{"formula": "a free-standing (10-10) film of 6 cation layers cut from wurtzite (P63mc) GaN", "case": "2×1 cell, with 1 H2O taken up on each face per 33 Å² cell", "xc": "r2SCAN+rVV10", "remark": "not checked against measurements", "surface stress f along the 6.37 Å cell axis (f > 0 for tension) [N/m]": 2.90, "diagonal component of the surface stress tensor perpendicular to the 6.37 Å lattice vector (tension taken as positive) [N/m]": 0.72, "absolute value of the shear surface stress τ_xy with x parallel to the 6.37 Å lattice vector [N/m]": 0.00}